We ran CCSD(T) with measured sublimation enthalpies on Ru(s) formation from Ru(PF3)5(g) and 15 CH3CH(CH3)OH(g) with 15 CH3C(CH3)O(g), 5 PH3(g) and 15 HF(g) as by-products and found that its reaction enthalpy at 298 K is 18.38 eV.
When the reaction Ti(N(CH3)2)2Cl2(g) + 11/6 [AlCl3]2(g) + 9/2 H2(g) → Al3Ti(s) + 2/3 AlCl3(g) + 2 CH3NCH2(g) + 11 HCl(g) is calculated with CCSD(T) with measured sublimation enthalpies and rev-vdW-DF2's formation energy of the solid, the reaction enthalpy at 298 K is 15.84 eV.